Computed values

crystal & space group & system & functional & remark & result \\
\hline
Cd2Pt3Si & R-3m, No. 166 & - & HISS & - & average volume per atom 16.4 A^3/atom \\
Y2AsTe & R-3m, No. 166 & constrained to the Y2PTe lattice & LDA & - & density of states within about 0.2 eV of the Fermi energy 0.341 states/eV per atom; average vF 6.789 10⁵ m/s \\
BeGePAs & I212121, No. 24 & - & PET-OMat-S (machine-learned potential) & without LO-TO splitting & maximum zone-center phonon frequency (no LO-TO splitting) 566 cm-1 \\
SnSiS2Te2 & P21 & - & r2SCAN+rVV10 & - & theoretical band gap 1.59 eV \\
Zr2TiZn & P42/mmc, No. 131 & constrained to the Zr2TiAu lattice & r2SCAN & - & electron-phonon resistivity at 300 K 56.2 μΩ·cm \\
Ti2FeZn3 & R-3m & - & MACE-MPA-0 (machine-learned potential) & - & elastic modulus C44 68.61 GPa; highest zone-center phonon frequency of the computed cell 315.6 cm-1; VRH Poisson's ratio 0.297; longitudinal sound velocity vl (polycrystalline) 5.513 km s⁻¹; transverse elastic wave velocity in the polycrystal 2.963 km s⁻¹; elastic Debye temperature θD 403.3 K \\
PbCdSn2Se4 & P2/m, No. 10 & biaxially strained by +0.8% in the (001) plane & PET-OMAD-S (machine-learned potential) & - & energy difference ΔE with respect to the unstrained lattice 0.560 meV/atom; mean in-plane normal stress in the tension-positive convention 0.440 GPa \\
CrWF6 & R-3, No. 148 & - & PBEsol & - & cell parameter a 5.160 Å; lattice parameter c 13.79 Å; crystallographic density Dx 5.481 g/cc; mean nearest-neighbor separation 1.930 Å; average distance from F to its 2 nearest neighbors 1.970 Å \\